Simulation summary

unsupported (110) nanosheet comprising 8 cationic layers of orthorhombic Pca21-ZrO2, polar axis c, with 2 H2O taken up on each face per 37 Å² cell by LDA on r²SCAN+rVV10 geometries (remark: not checked against measurements; sensitive to the arrangement of H) => vacuum-level difference ΔE_vac between the two sides (absolute value) 0.01 eV
vacuum-separated Hf0.5Zr0.5O2 (010) slab containing 6 cation layers and constructed from the monoclinic structure (space group P21/c), Hf and Zr in alternate planes, with 1 HF taken up on each face per 27 Å² cell by HSE06 on r²SCAN+rVV10 geometries (remark: not checked against measurements; sensitive to the arrangement of H) => vacuum-level difference ΔE_vac between the two sides (absolute value) 0.01 eV, ionisation energy change ΔIE from the bare film (bulk band-edge reference, two-face average) -0.32 eV
vacuum-separated HfO2 (010) slab containing 6 cation layers and constructed from the monoclinic structure (space group P21/c), with 1 HF taken up on each face per 26 Å² cell by HSE06 on r²SCAN+rVV10 geometries (remark: not checked against measurements; sensitive to the arrangement of H) => vacuum-level difference ΔE_vac between the two sides (absolute value) 0.00 eV, ionisation energy change ΔIE from the bare film (bulk band-edge reference, two-face average) -0.39 eV